At the r²SCAN+rVV10 level, Si(100)-(2×1), with one H on each dimer atom, after replacing 5.1 H per nm² by Cl (1.18 nm² cell) (remark: from a provisional projection) shows a mean ICOHP of the intact back bonds to Si before the modification (surface Si bonded to 1 Cl of the added atoms) of -5.35 eV and a mean ICOHP of the intact back bonds to Si after the modification (surface Si bonded to 1 Cl of the added atoms) of -5.30 eV.